compound, space group, functional, remark, highest optical phonon frequency at Γ [cm⁻¹]
IrNb2Si2, "P4/mbm, #127", GGA-PBEsol, without LO-TO splitting, 478